First-principles data

crystal; symmetry; system; method; result
orthorhombic Mo1 Ta2 W2; Fmm2, orthorhombic; -0.8% uniaxial strain along [001]; rev-vdW-DF2; "DOS near E_F (about ±0.2 eV) 0.560 states/eV per atom; total energy per atom referenced to zero strain 0.956 meV per atom; uniaxial stress (tension positive) -2.215 GPa"
monoclinic Ca1 P4 Pd4 Zr1; C2/m, monoclinic; -; LAK; DOS near E_F (about ±0.2 eV) 0.300 states/eV per atom
NiAl3; R-3m; -0.75% uniaxial strain along [0001]; PBE; "DOS near E_F (about ±0.2 eV) 0.304 states/eV per atom; average Fermi velocity 6.663 10⁵ m/s; total energy per atom referenced to zero strain 0.393 meV per atom; uniaxial stress (tension positive) -1.232 GPa"
rhombohedral Mg1 Rh2 Sc1 Y4; R-3m, rhombohedral; -; PBE; DOS near E_F (about ±0.2 eV) 0.914 states/eV per atom